Computed values

| crystal | system | theory | remark | result |
|---|---|---|---|---|
| elementary step cyclo[CH(O)CH2CH2CHCHCH]* + O* -> cyclo[CH(O)CH2CHCHCHCH]* + OH* on the Rh(111) surface | - | rev-vdW-DF2 | - | C-H distance in the transition state (breaking bond) 1.46 Å; H-O distance in the transition state (forming bond) 1.14 Å; magnitude of the transition state's imaginary frequency (rigid slab) 948 cm-1; net Bader charge on the adsorbate in the transition state -1.05 e; zero-point correction to the forward barrier -0.16 eV |
| bond-breaking step CH4* → CH3* + H* on carbon-precovered molybdenum (321), 5.4 C nm⁻² | surface cell area 1.11 nm² | rev-vdW-DF2 | the layer has a lower arrangement that the search missed; the surface itself rearranges; counts from the reactant's rearranged layer | C-H distance in the transition state (breaking bond) 1.50 Å; magnitude of the transition state's imaginary frequency (rigid slab) 1029 cm-1; net Bader charge on the adsorbate in the transition state -0.32 e; zero-point correction to the forward barrier -0.15 eV |